PBEsol ΔSCF on r2SCAN+rVV10 geometries gives an F atom (bonded to W, and to Hf of the surface) of intact adsorbed WF6 on fluorinated monoclinic HfO2(-111), with 18.3 F per nm² (coverage 0.76 per nm²) (remark: its lab check passed, but had no case like this; the surface is metastable, as it has a lower form; a bond of the surface opens) a F 1s binding energy (referenced to the vacuum level of the adsorbate-free surface, calibrated to one measured line) of 693.26 eV.

r2SCAN ΔSCF on r2SCAN+rVV10 geometries gives an F atom (bonded to Si of the surface; one of 3 alike) of reacted ClF3 (split into Cl (on N) and 3 × F (on Si)) on bare β-Si3N4(0001) (coverage 0.67 per nm²) (remark: its lab check passed, but had no case like this; the surface is metastable, as it has a lower form; other products may be lower) a F 1s binding energy (referenced to the vacuum level of the adsorbate-free surface, calibrated to one measured line) of 691.36 eV.

PBEsol ΔSCF on r2SCAN+rVV10 geometries gives a surface F atom (bonded to Zn, and to Hf of the adsorbate; 0.3 Å below the adsorbate-free surface's top heavy atom) beside intact adsorbed HfCl4 on wurtzite ZnO(10-10) bearing 11.9 F per nm² after fluorination (adsorbate coverage of 0.75 per nm²) (remark: its lab check passed, but had no case like this; the surface is metastable, as it has a lower form; at best metastable, as a reacted form is lower; a bond of the surface opens) a F 1s binding energy (referenced to the vacuum level of the adsorbate-free surface, calibrated to one measured line) of 691.87 eV.